{"compound": "lutetium yttrium oxide (Lu5YO9)", "space_group": "P31m", "method": "HSE06", "ρ_calc [g/cm3]": 9.504, "mean nearest-neighbour distance [angstrom]": 2.224, "lattice parameter along the a axis [angstrom]": 6.214, "lattice parameter c [angstrom]": 5.788, "mean first-shell distance ⟨R⟩ for the Lu site [angstrom]": 2.293}